Relaxed structures from a DFT study of these cases:
- a Si vacancy with added 3 H near the interface of SiO2 on Si(001) (model 2)
- a Si vacancy near the interface of SiO2 on Si(001) (model 2)

They can include metastable forms and reference structures, such as a clean host or a free molecule. Learned potentials proposed many of the starting structures, and made any amorphous part.

A periodic cell (H9O84Si166, net moment 1 μB), relaxed in r2SCAN:
259
Lattice="12.1738 0 0 0 12.1738 0 0.0833 -0.0539 29.9199" pbc="T T T"
H 12.13 8.185 0.053
Si 9.073 6.951 0.202
Si 7.027 10.748 0.536
Si 4.114 5.253 0.669
O 7.857 7.933 0.663
Si 0.94 0.407 0.814
O 8.613 5.574 0.92
H 3.533 1.235 1.119
Si 10.064 3.008 1.089
O 3.879 6.805 1.058
Si 11.169 7.757 1.086
O 2.051 11.424 1.143
Si 4.92 1.763 1.218
Si 0.027 4.097 1.218
Si 10.913 11.643 1.254
Si 7.321 8.844 1.939
O 2.994 9.103 1.886
Si 6.152 0.055 2.211
Si 8.74 4.594 2.228
Si 1.139 2.335 2.293
Si 4.743 3.761 2.369
Si 3.549 7.653 2.415
Si 9.926 1.15 2.479
Si 12.061 6.071 2.459
Si 10.999 9.656 2.462
Si 2.519 10.566 2.456
Si 6.746 4.278 3.531
Si 5.595 8.003 3.509
Si 7.935 0.663 3.634
Si 9.037 9.192 3.619
Si 4.36 11.499 3.616
Si 2.962 3.006 3.676
Si 1.803 6.678 3.701
Si 10.28 5.463 3.817
Si 0.64 10.225 3.826
Si 11.652 1.814 3.871
Si 6.138 6.129 4.897
Si 3.684 1.167 4.975
Si 7.317 2.484 4.985
Si 2.399 4.84 5.047
Si 9.647 7.353 5.043
Si 4.948 9.717 5.019
Si 8.497 10.997 5.018
Si 0.053 12.109 5.128
Si 10.98 3.659 5.153
Si 1.229 8.433 5.166
Si 5.496 1.837 6.344
Si 4.298 5.481 6.306
Si 1.899 0.566 6.416
Si 9.121 3.039 6.423
Si 7.867 6.705 6.405
Si 11.509 7.89 6.431
Si 3.11 9.098 6.403
Si 6.713 10.362 6.41
Si 10.34 11.545 6.404
Si 0.625 4.273 6.481
Si 6.106 0.024 7.735
Si 4.891 3.662 7.715
Si 3.686 7.273 7.742
Si 9.747 1.202 7.763
Si 1.259 2.404 7.77
Si 8.513 4.876 7.766
Si 12.151 6.089 7.815
Si 7.293 8.53 7.773
Si 10.947 9.732 7.778
Si 2.491 10.926 7.775
Si 7.929 0.594 9.112
Si 11.595 1.786 9.12
Si 3.076 3.041 9.117
Si 6.698 4.253 9.123
Si 1.841 6.712 9.119
Si 5.47 7.918 9.127
Si 9.127 9.119 9.131
Si 0.628 10.335 9.114
Si 4.301 11.593 9.115
Si 10.334 5.46 9.159
Si 3.673 1.216 10.507
Si 7.294 2.398 10.471
Si 10.959 3.601 10.476
Si 2.453 4.874 10.459
Si 6.104 6.1 10.473
Si 9.75 7.313 10.499
Si 1.233 8.533 10.5
Si 4.885 9.775 10.466
Si 8.544 10.953 10.485
Si 0.035 12.141 10.508
Si 9.124 2.967 11.818
Si 0.624 4.244 11.802
Si 4.279 5.489 11.821
Si 7.917 6.737 11.84
Si 3.057 9.211 11.831
Si 6.706 10.378 11.822
Si 1.86 0.573 11.891
Si 5.49 1.815 11.883
Si 11.573 7.923 11.874
Si 10.38 11.513 11.866
Si 8.503 4.839 13.086
Si 3.732 7.384 13.096
Si 9.722 1.14 13.213
Si 1.25 2.441 13.175
Si 4.909 3.681 13.211
Si 12.175 6.052 13.163
Si 7.371 8.616 13.197
Si 6.042 12.127 13.249
Si 11.002 9.731 13.313
Si 2.433 10.933 13.344
Si 1.874 6.802 14.36
Si 11.587 1.81 14.484
Si 3.13 2.908 14.522
Si 10.276 5.435 14.452
Si 5.553 7.954 14.491
Si 7.876 0.505 14.588
Si 6.756 4.288 14.55
Si 9.152 9.19 14.675
Si 4.291 11.44 14.725
Si 0.604 10.341 14.779
H 2.533 5.707 15.109
H 2.813 3.95 15.531
Si 7.34 2.413 15.831
Si 10.808 3.579 15.795
Si 6.433 6.246 15.829
Si 9.452 7.155 15.832
Si 12.126 0.139 16.033
Si 3.666 1.155 15.963
Si 1.179 8.333 15.983
H 1.33 4.951 16.124
Si 4.897 9.557 16.093
Si 8.486 10.976 16.157
O 7.943 6.699 16.433
Si 0.299 4.511 17.074
Si 4.421 6.193 17.059
Si 11.462 7.341 17.142
Si 5.526 1.934 17.174
Si 9.241 2.554 17.196
Si 10.077 0.255 17.273
Si 1.767 0.923 17.336
Si 3.239 8.255 17.263
Si 6.753 9.956 17.55
O 11.888 5.889 17.782
O 5.239 3.306 18
O 6.05 0.862 18.274
H 2.094 12.014 18.297
O 11.322 8.321 18.425
Si 1.404 3.033 18.473
O 9.057 3.352 18.644
Si 4.245 4.434 18.582
O 2.82 3.73 18.896
O 3.005 8.535 18.872
Si 6.027 11.613 19.029
Si 7.31 8.375 19.337
O 9.77 10.2 19.315
O 8.862 7.811 19.363
O 6.28 7.114 19.506
Si 10.224 8.68 19.538
Si 10.439 11.668 19.455
O 4.524 11.389 19.613
O 0.528 2.878 19.828
O 12.018 11.646 19.882
O 4.852 4.941 20
Si 8.879 3.212 20.251
O 7.06 11.7 20.282
Si 2.943 8.327 20.48
O 7.857 2.001 20.556
Si 5.367 6.341 20.62
H 7.131 9.188 20.561
O 9.636 0.142 20.706
O 2.304 0.015 20.796
O 10.318 2.903 20.915
O 1.446 7.905 20.92
O 8.24 4.509 20.988
O 4.066 7.254 20.965
O 10.978 8.609 20.951
Si 3.643 11.274 20.962
Si 8.09 0.487 21.067
Si 11.89 2.724 21.207
O 3.252 9.732 21.201
Si 0.73 12.076 21.184
Si 12.204 7.873 21.704
O 0.126 1.272 21.789
O 11.742 6.329 21.777
O 6.259 5.95 21.922
O 4.539 11.737 22.217
O 0.117 3.809 22.318
Si 7.32 4.777 22.31
O 0.661 10.941 22.306
H 7.891 0.347 22.511
O 6.586 3.396 22.762
Si 12.008 5.259 22.945
O 0.107 8.589 23.167
O 8.219 5.234 23.586
Si 12.218 10.164 23.562
O 1.144 5.767 23.72
Si 4.582 0.005 23.765
O 4.948 1.571 23.771
O 10.708 10.714 23.786
O 10.795 5.298 23.995
Si 6.106 2.629 24.108
O 3.125 11.895 24.412
Si 9.408 4.787 24.601
O 5.698 11.386 24.609
O 9.527 3.17 24.701
O 7.319 1.832 24.846
O 8.199 10.637 24.763
O 6.317 8.873 24.95
O 0.959 10.446 24.877
O 3.232 5.205 25.017
O 5.601 6.35 24.959
Si 9.722 11.085 25.017
O 5.491 3.739 25.097
O 9.668 0.531 25.209
Si 1.648 5.393 25.192
Si 6.719 10.388 25.34
Si 8.834 1.907 25.431
Si 4.74 5.093 25.504
Si 2.378 10.954 25.486
O 0.967 3.971 25.617
Si 6.046 7.597 25.884
O 3.317 9.695 25.878
O 9.201 5.449 26.068
O 1.28 6.618 26.192
O 10.297 10.178 26.224
O 2.915 2.44 26.547
O 7.382 7.243 26.719
O 0.451 1.548 26.818
Si 1.382 2.9 26.769
O 4.861 7.904 26.94
O 2.14 11.737 26.878
O 8.795 2.229 27.012
O 6.663 10.541 26.971
O 4.726 5.161 27.121
H 3.629 2.641 27.162
Si 8.28 6.02 27.27
Si 3.731 8.992 27.287
O 12.014 8.498 27.491
Si 1.089 7.428 27.585
Si 11.122 9.869 27.568
Si 0.9 0.221 27.669
O 7.306 4.809 27.757
O 2.422 8.293 27.93
O 11.998 11.205 27.852
O 5.428 2.916 28.077
O 1.162 3.68 28.152
Si 5.771 4.508 28.152
O 5.5 0.294 28.264
O 4.413 10.055 28.317
Si 5.829 10.867 28.352
O 9.286 0.148 28.49
Si 8.884 1.718 28.527
O 9.156 6.589 28.514
O 0.916 6.272 28.726
O 9.999 9.779 28.76
Si 5.865 1.674 29.038
O 1.279 0.734 29.162
O 7.461 1.821 29.28
Si 1.315 4.785 29.298
O 9.882 2.645 29.398
O 5.498 5.125 29.612
Si 9.392 11.091 29.581
O 2.885 4.73 29.757

A periodic cell (H9O84Si166, net moment 1 μB), relaxed in r2SCAN:
259
Lattice="12.1738 0 0 0 12.1738 0 0.0833 -0.0539 29.9199" pbc="T T T"
H 12.132 8.178 0.058
Si 9.071 6.943 0.196
Si 7.027 10.742 0.54
Si 4.115 5.249 0.661
O 7.857 7.928 0.657
Si 0.935 0.403 0.817
O 8.611 5.569 0.92
H 3.528 1.23 1.122
Si 10.065 3.003 1.087
O 3.879 6.801 1.054
Si 11.167 7.749 1.086
O 2.046 11.417 1.14
Si 4.914 1.758 1.218
Si 0.028 4.091 1.215
Si 10.91 11.637 1.258
Si 7.322 8.835 1.937
O 2.993 9.097 1.885
Si 6.15 0.051 2.21
Si 8.739 4.586 2.226
Si 1.138 2.33 2.297
Si 4.743 3.759 2.365
Si 3.549 7.647 2.412
Si 9.926 1.145 2.481
Si 12.059 6.062 2.462
Si 10.997 9.647 2.465
Si 2.516 10.561 2.453
Si 6.745 4.268 3.532
Si 5.596 7.995 3.506
Si 7.935 0.653 3.634
Si 9.037 9.178 3.621
Si 4.357 11.494 3.612
Si 2.964 3.003 3.677
Si 1.803 6.671 3.701
Si 10.278 5.448 3.82
Si 0.641 10.216 3.829
Si 11.652 1.806 3.876
Si 6.138 6.12 4.897
Si 3.687 1.162 4.972
Si 7.316 2.47 4.987
Si 9.644 7.338 5.046
Si 4.944 9.712 5.012
Si 8.497 10.984 5.018
Si 2.401 4.835 5.05
Si 0.054 12.1 5.133
Si 10.977 3.646 5.161
Si 1.232 8.424 5.17
Si 4.303 5.471 6.311
Si 1.907 0.557 6.414
Si 5.498 1.822 6.35
Si 9.115 3.022 6.429
Si 7.862 6.693 6.411
Si 11.509 7.875 6.431
Si 3.117 9.086 6.406
Si 6.706 10.354 6.405
Si 10.338 11.532 6.408
Si 0.627 4.264 6.484
Si 6.105 0.006 7.743
Si 4.9 3.65 7.719
Si 9.736 1.182 7.774
Si 1.266 2.393 7.767
Si 8.505 4.858 7.773
Si 12.153 6.079 7.819
Si 3.697 7.263 7.751
Si 7.277 8.525 7.768
Si 10.944 9.715 7.778
Si 2.502 10.918 7.774
Si 7.915 0.58 9.137
Si 11.597 1.772 9.107
Si 3.09 3.02 9.113
Si 6.697 4.235 9.147
Si 1.85 6.699 9.118
Si 9.102 9.125 9.117
Si 0.638 10.32 9.099
Si 4.312 11.56 9.133
Si 10.326 5.451 9.153
Si 5.479 7.898 9.153
Si 2.474 4.856 10.449
Si 3.691 1.194 10.505
Si 7.286 2.382 10.51
Si 10.963 3.588 10.461
Si 6.116 6.079 10.51
Si 9.706 7.316 10.465
Si 1.249 8.527 10.492
Si 4.891 9.743 10.508
Si 8.527 10.938 10.511
Si 0.032 12.121 10.486
Si 1.87 0.528 11.848
Si 9.141 2.96 11.826
Si 0.636 4.237 11.767
Si 4.286 5.452 11.846
Si 11.524 7.97 11.783
Si 5.478 1.78 11.932
Si 7.935 6.714 11.884
Si 3.068 9.154 11.877
Si 6.711 10.334 11.884
Si 10.375 11.537 11.859
Si 12.121 6.106 13.014
Si 1.258 2.395 13.104
Si 8.555 4.815 13.127
Si 9.739 1.157 13.239
Si 3.732 7.307 13.17
Si 4.905 3.662 13.264
Si 7.358 8.557 13.282
Si 10.979 9.746 13.27
Si 2.441 10.913 13.341
Si 6.046 12.088 13.308
Si 1.744 6.815 14.284
Si 10.387 5.425 14.44
Si 11.639 1.828 14.48
Si 3.084 2.835 14.502
Si 7.899 0.51 14.619
Si 6.804 4.23 14.569
Si 5.549 7.844 14.608
Si 9.185 9.189 14.696
Si 0.575 10.356 14.724
Si 4.283 11.362 14.774
H 1.999 5.505 14.912
H 2.557 3.803 15.513
Si 11.225 3.704 15.823
Si 9.593 7.149 15.813
Si 7.495 2.434 15.895
H 3.923 5.473 15.925
Si 6.594 6.158 15.897
Si 1.112 8.379 15.936
Si 12.171 0.133 16.004
Si 3.722 1.13 15.967
Si 4.848 9.438 16.172
Si 8.515 10.986 16.174
O 8.103 6.66 16.395
Si 0.86 4.691 17.137
Si 3.112 5.763 17.139
Si 5.584 1.996 17.178
Si 9.506 2.667 17.191
Si 11.524 7.324 17.174
Si 10.147 0.288 17.26
Si 1.814 0.854 17.341
Si 3.055 8.175 17.303
Si 6.738 9.982 17.562
O 12.079 5.897 17.779
O 5.197 3.414 17.883
O 5.98 0.94 18.346
H 2.125 11.901 18.257
O 11.326 8.245 18.491
Si 1.476 2.915 18.562
O 9.234 3.404 18.66
Si 4.108 4.307 18.692
O 2.903 8.565 18.896
Si 6.012 11.653 19.034
O 2.928 3.307 19.238
O 9.817 10.213 19.262
O 8.835 7.853 19.404
Si 7.283 8.412 19.359
Si 10.477 11.681 19.434
O 6.249 7.147 19.474
Si 10.218 8.69 19.559
O 4.529 11.363 19.632
O 0.362 2.819 19.743
O 12.045 11.654 19.897
O 4.866 4.944 19.968
Si 8.918 3.241 20.245
O 7.068 11.725 20.27
O 7.878 2.024 20.449
Si 2.904 8.329 20.5
Si 5.354 6.352 20.584
H 7.078 9.203 20.595
O 9.649 0.153 20.672
O 2.319 0.015 20.816
O 4.034 7.24 20.931
Si 8.108 0.529 21.019
O 10.283 2.909 21.046
O 8.231 4.53 20.953
O 1.418 7.908 20.972
O 10.952 8.657 20.987
Si 3.649 11.261 20.981
Si 11.873 2.721 21.21
O 3.244 9.723 21.226
Si 0.746 12.084 21.204
Si 12.167 7.898 21.739
O 0.155 1.289 21.806
O 11.69 6.359 21.795
O 6.251 5.962 21.888
O 0.185 3.849 22.244
O 4.552 11.711 22.234
Si 7.316 4.791 22.28
O 0.665 10.949 22.325
H 7.914 0.44 22.469
O 6.593 3.401 22.736
Si 12.01 5.263 22.925
O 0.078 8.608 23.204
O 8.222 5.242 23.556
Si 12.211 10.186 23.584
O 4.942 1.579 23.743
O 1.133 5.787 23.713
Si 4.582 0.011 23.772
O 10.705 10.75 23.796
O 10.802 5.243 23.979
Si 6.099 2.638 24.082
O 3.124 11.909 24.42
Si 9.398 4.784 24.583
O 5.695 11.41 24.637
O 9.497 3.17 24.709
O 7.297 1.836 24.839
O 8.192 10.638 24.761
O 6.301 8.886 24.949
O 0.954 10.466 24.897
O 3.227 5.228 25.004
O 5.603 6.358 24.955
Si 9.711 11.095 25.026
O 5.479 3.751 25.064
O 9.644 0.536 25.232
Si 1.642 5.406 25.182
Si 6.714 10.395 25.347
Si 8.805 1.909 25.439
Si 4.734 5.102 25.49
Si 2.38 10.968 25.497
O 0.97 3.977 25.603
Si 6.041 7.606 25.881
O 3.317 9.705 25.882
O 9.194 5.466 26.043
O 1.271 6.623 26.191
O 10.287 10.177 26.225
O 2.918 2.453 26.535
O 7.381 7.257 26.716
O 0.455 1.555 26.814
Si 1.383 2.908 26.758
O 4.854 7.903 26.939
O 2.148 11.747 26.892
O 8.759 2.231 27.021
O 6.67 10.535 26.98
O 4.719 5.151 27.108
H 3.631 2.643 27.154
Si 8.276 6.027 27.255
Si 3.728 8.995 27.288
O 12.011 8.502 27.492
Si 1.086 7.431 27.584
Si 11.119 9.873 27.567
Si 0.897 0.229 27.67
O 7.3 4.815 27.736
O 11.994 11.212 27.844
O 2.419 8.297 27.928
O 5.435 2.912 28.07
O 1.16 3.689 28.14
Si 5.769 4.506 28.139
O 5.507 0.291 28.265
O 4.415 10.053 28.32
Si 5.832 10.863 28.357
O 9.277 0.148 28.494
Si 8.873 1.718 28.534
O 9.152 6.582 28.507
O 0.916 6.275 28.726
O 10 9.782 28.762
Si 5.864 1.674 29.04
O 1.266 0.74 29.167
O 7.457 1.822 29.301
Si 1.315 4.785 29.294
O 9.881 2.642 29.396
O 5.496 5.122 29.599
Si 9.389 11.09 29.584
O 2.884 4.728 29.752

A periodic cell (H9O84Si166, charge -1), relaxed in r2SCAN:
259
Lattice="12.1738 0 0 0 12.1738 0 0.0833 -0.0539 29.9199" pbc="T T T"
H 12.121 8.181 0.052
Si 9.071 6.95 0.205
Si 7.027 10.747 0.538
Si 4.108 5.249 0.666
O 7.852 7.932 0.658
Si 0.935 0.409 0.815
O 8.608 5.572 0.916
H 3.529 1.235 1.104
Si 10.061 3.008 1.088
O 3.86 6.8 1.053
Si 11.165 7.757 1.091
O 2.044 11.421 1.138
Si 4.914 1.762 1.217
Si 0.024 4.099 1.22
Si 10.909 11.644 1.256
Si 7.316 8.84 1.939
O 2.985 9.102 1.879
Si 6.145 0.053 2.211
Si 8.734 4.592 2.227
Si 1.135 2.335 2.296
Si 4.737 3.76 2.368
Si 3.54 7.652 2.413
Si 9.92 1.15 2.479
Si 12.056 6.07 2.464
Si 10.993 9.656 2.465
Si 2.512 10.565 2.454
Si 6.74 4.277 3.531
Si 5.586 8.002 3.506
Si 7.928 0.663 3.635
Si 9.03 9.19 3.619
Si 4.35 11.498 3.615
Si 2.958 3.007 3.68
Si 1.797 6.68 3.705
Si 10.271 5.459 3.818
Si 0.635 10.226 3.828
Si 11.646 1.814 3.873
Si 6.129 6.128 4.898
Si 3.678 1.167 4.977
Si 7.308 2.481 4.988
Si 9.636 7.349 5.043
Si 4.937 9.717 5.016
Si 8.488 10.995 5.019
Si 2.392 4.841 5.051
Si 0.047 12.11 5.131
Si 10.972 3.657 5.157
Si 1.222 8.434 5.17
Si 4.291 5.48 6.312
Si 1.893 0.568 6.42
Si 5.488 1.835 6.351
Si 9.112 3.036 6.426
Si 7.856 6.705 6.406
Si 11.499 7.886 6.431
Si 3.103 9.099 6.408
Si 6.7 10.364 6.408
Si 10.331 11.544 6.405
Si 0.618 4.272 6.486
Si 6.096 0.02 7.743
Si 4.881 3.66 7.724
Si 3.678 7.274 7.748
Si 9.734 1.197 7.768
Si 1.252 2.403 7.777
Si 8.501 4.873 7.768
Si 12.143 6.09 7.819
Si 7.273 8.532 7.769
Si 10.936 9.728 7.776
Si 2.485 10.929 7.78
Si 7.915 0.598 9.124
Si 11.584 1.78 9.12
Si 3.068 3.038 9.128
Si 6.69 4.25 9.13
Si 1.834 6.711 9.127
Si 5.461 7.915 9.138
Si 9.104 9.127 9.12
Si 0.619 10.334 9.11
Si 4.292 11.593 9.129
Si 10.322 5.458 9.157
Si 3.666 1.213 10.524
Si 7.268 2.397 10.49
Si 10.95 3.598 10.474
Si 2.443 4.874 10.471
Si 6.088 6.092 10.483
Si 9.72 7.322 10.479
Si 1.229 8.54 10.502
Si 4.872 9.77 10.482
Si 8.531 10.953 10.493
Si 0.031 12.137 10.507
Si 9.113 2.967 11.817
Si 0.613 4.224 11.803
Si 4.277 5.464 11.841
Si 7.907 6.735 11.842
Si 11.538 7.945 11.836
Si 6.694 10.384 11.837
Si 1.845 0.578 11.896
Si 5.459 1.844 11.922
Si 3.05 9.202 11.859
Si 10.375 11.518 11.868
Si 8.483 4.832 13.092
Si 12.127 6.076 13.094
Si 3.713 7.355 13.112
Si 9.722 1.146 13.217
Si 1.311 2.45 13.192
Si 7.356 8.612 13.206
Si 4.799 3.662 13.29
Si 11.004 9.734 13.311
Si 6.026 12.139 13.26
Si 2.436 10.943 13.356
Si 1.831 6.709 14.318
Si 11.618 1.805 14.448
Si 10.279 5.433 14.433
Si 6.723 4.286 14.54
Si 5.542 7.944 14.504
Si 7.869 0.522 14.589
Si 2.964 3.188 14.694
Si 9.152 9.191 14.669
H 2.312 5.341 14.753
Si 0.619 10.306 14.789
Si 4.275 11.499 14.754
Si 7.368 2.44 15.84
Si 10.921 3.603 15.768
Si 9.473 7.154 15.822
Si 3.642 1.292 15.897
H 3.857 5.447 15.85
Si 6.463 6.24 15.853
Si 12.156 0.14 16.017
Si 1.2 8.251 15.971
Si 4.877 9.569 16.084
Si 8.492 10.986 16.148
H 1.503 5.148 16.297
O 7.968 6.708 16.44
Si 0.405 4.554 17.077
Si 4.422 6.127 17.057
Si 11.469 7.312 17.149
Si 10.103 0.269 17.248
Si 5.521 1.958 17.16
Si 9.312 2.592 17.166
Si 1.809 0.926 17.322
Si 3.259 8.223 17.266
Si 6.754 9.946 17.529
O 11.844 5.857 17.815
O 5.285 3.291 18.071
O 6.021 0.83 18.22
H 2.121 11.99 18.26
O 11.325 8.314 18.42
Si 1.442 3.023 18.469
O 9.114 3.377 18.628
Si 4.274 4.413 18.639
O 3.029 8.524 18.879
O 2.855 3.694 18.961
Si 6.024 11.601 19
Si 7.308 8.381 19.323
O 9.785 10.208 19.306
O 8.863 7.823 19.376
Si 10.45 11.681 19.427
O 6.279 7.115 19.501
Si 10.231 8.687 19.529
O 4.532 11.368 19.614
O 0.519 2.879 19.807
O 12.025 11.654 19.876
O 4.871 4.937 20.058
Si 8.901 3.229 20.227
O 7.06 11.72 20.252
O 7.867 2.022 20.511
Si 2.955 8.325 20.481
H 7.117 9.194 20.548
Si 5.384 6.352 20.635
O 9.64 0.157 20.679
O 2.314 0.023 20.796
O 10.321 2.914 20.932
O 1.458 7.89 20.922
O 10.991 8.62 20.944
Si 8.094 0.508 21.025
O 8.255 4.522 20.973
O 4.086 7.267 20.989
Si 3.646 11.271 20.955
Si 11.9 2.733 21.191
O 3.238 9.734 21.207
Si 0.738 12.089 21.172
Si 12.211 7.879 21.696
O 0.137 1.284 21.784
O 11.736 6.34 21.786
O 6.296 5.98 21.934
O 4.542 11.729 22.216
O 0.136 3.819 22.304
Si 7.344 4.789 22.298
O 0.665 10.957 22.301
H 7.891 0.381 22.472
O 6.602 3.41 22.752
Si 12.021 5.261 22.939
O 0.119 8.599 23.16
O 8.247 5.23 23.58
Si 12.228 10.174 23.551
O 1.159 5.771 23.714
Si 4.591 0.009 23.756
O 4.965 1.575 23.754
O 10.716 10.717 23.785
O 10.821 5.29 24.008
Si 6.121 2.636 24.091
O 3.137 11.911 24.418
Si 9.428 4.785 24.602
O 5.705 11.392 24.608
O 9.546 3.169 24.712
O 7.332 1.839 24.834
O 8.205 10.639 24.759
O 6.324 8.877 24.947
O 0.968 10.457 24.869
O 3.244 5.209 25.015
O 5.613 6.351 24.955
Si 9.729 11.085 25.013
O 5.499 3.739 25.086
O 9.674 0.529 25.215
Si 1.658 5.395 25.186
Si 6.725 10.393 25.336
Si 8.841 1.906 25.43
Si 4.752 5.093 25.498
Si 2.386 10.963 25.481
O 0.983 3.969 25.61
Si 6.053 7.6 25.88
O 3.324 9.702 25.871
O 9.209 5.451 26.068
O 1.286 6.615 26.191
O 10.299 10.173 26.22
O 2.919 2.444 26.57
O 7.388 7.245 26.718
O 0.457 1.549 26.813
Si 1.384 2.904 26.771
O 4.864 7.906 26.932
O 2.145 11.737 26.878
O 8.788 2.225 27.012
O 6.67 10.543 26.968
O 4.737 5.161 27.115
H 3.632 2.656 27.183
Si 8.287 6.021 27.27
Si 3.736 8.997 27.279
O 12.019 8.499 27.487
Si 1.095 7.428 27.582
Si 11.124 9.869 27.565
Si 0.903 0.222 27.667
O 7.311 4.812 27.758
O 12 11.206 27.844
O 2.428 8.298 27.92
O 5.434 2.919 28.078
O 1.14 3.688 28.147
Si 5.776 4.511 28.153
O 5.507 0.297 28.259
O 4.419 10.058 28.309
Si 5.837 10.869 28.351
O 9.284 0.147 28.489
Si 8.884 1.717 28.528
O 9.16 6.591 28.514
O 0.923 6.277 28.726
O 10.002 9.781 28.756
Si 5.867 1.675 29.04
O 1.275 0.735 29.16
O 7.462 1.823 29.284
Si 1.312 4.786 29.3
O 9.885 2.644 29.394
O 5.495 5.131 29.609
Si 9.393 11.09 29.582
O 2.887 4.721 29.741
